Simulation summary

compound & space group & case & method & remark & result \\
\hline
KEuSiS4 & P21/m & - & optPBE-vdW & - & mean density of states in a window of roughly ±0.4 eV centred on E_F 1.124 states/eV per atom; spin polarisation in the vicinity of the Fermi level 87.53 %; highest spin moment of any atom 6.310 Bohr magnetons \\
tetragonal YZnGa5 & P4/mmm, tetragonal & - & BEEF-vdW & - & mean density of states in a window of roughly ±0.4 eV centred on E_F 0.350 states/eV per atom \\
monoclinic HfZrN & P2/m, monoclinic & - & DFT-r2SCAN & - & mean density of states in a window of roughly ±0.4 eV centred on E_F 0.632 states/eV per atom; isotropic shear modulus μ (Hill approximation) 87.22 GPa; Young's modulus (Voigt–Reuss–Hill average) 223.7 GPa; ΔE_mix vs. P-3m1 Hf2N and P-3m1 Zr2N -0.245 meV/atom; ν_VRH 0.282; longitudinal acoustic velocity (polycrystalline average) 5.401 km/s \\
cubic Nb6PtAl & Pm-3, cubic & - & DFT-PBEsol & - & mean density of states in a window of roughly ±0.4 eV centred on E_F 1.159 states/eV per atom \\
trigonal TiCo2P2 & P-3m1, trigonal & - & DFT-HSE06 & - & mean density of states in a window of roughly ±0.4 eV centred on E_F 0.401 states/eV per atom \\
tetragonal Ca2AuCu3Ge4 & P-4m2, tetragonal & Pt(Au) center, 1 in every 4 substituted & DFT-HSE06 & - & mean density of states in a window of roughly ±0.4 eV centred on E_F 0.316 states/eV per atom \\
rhombohedral MnNiSe3 & R-3, rhombohedral & - & DFT-PBEsol & not the ground state & mean density of states in a window of roughly ±0.4 eV centred on E_F 0.774 states/eV per atom; spin polarisation in the vicinity of the Fermi level -25.97 %; highest spin moment of any atom 2.304 Bohr magnetons; ΔE_mix vs. R-3 Ni2Se3 and R-3 Mn2Se3 26.12 meV/atom \\
tetragonal TiTaV2Ge2 & P4mm, tetragonal & Zr(Ta) center, 1 in every 4 substituted & HISS & - & mean density of states in a window of roughly ±0.4 eV centred on E_F 0.298 states/eV per atom \\
rock-salt zirconium(III) nitride & - & Cr(Zr) center, 3.7% Cr substitution & DFT-HSE06 & - & mean density of states in a window of roughly ±0.4 eV centred on E_F 0.261 states/eV per atom; spin polarisation in the vicinity of the Fermi level 0.85 %; cell spin magnetic moment 2.567 Bohr magnetons; highest spin moment of any atom 2.613 Bohr magnetons \\
B2 ruthenium monoaluminide & - & In(Ru) center, 1 in every 16 substituted & mBEEF & - & mean density of states in a window of roughly ±0.4 eV centred on E_F 0.600 states/eV per atom \\
hexagonal Ti3SiGe2 & P63/mmc, hexagonal & v(Si)^0 center, 36-atom supercell & HISS & - & mean density of states in a window of roughly ±0.4 eV centred on E_F 0.289 states/eV per atom \\
hexagonal Pt2Zn3Ge2 & P63/mmc, hexagonal & - & optB86b-vdW & - & mean density of states in a window of roughly ±0.4 eV centred on E_F 0.288 states/eV per atom \\
Sn2S3Te & P1 & neutral Te vacancy (site 2 of 2), 24-atom cell & r²SCAN+rVV10 & - & mean density of states in a window of roughly ±0.4 eV centred on E_F 0.140 states/eV per atom \\
CoIrGe2 & P21 & - & DFT (LDA) & - & mean density of states in a window of roughly ±0.4 eV centred on E_F 0.546 states/eV per atom \\
CaZnSn & P63mc & In substituting for Sn, 1 in 8 & DFT-HSE06 & - & mean density of states in a window of roughly ±0.4 eV centred on E_F 0.131 states/eV per atom \\
tetragonal Y2Pd6B & P4/mmm, tetragonal & v(Pd)^0 center (12-fold site), 36-atom supercell & DFT-r2SCAN & - & mean density of states in a window of roughly ±0.4 eV centred on E_F 0.343 states/eV per atom \\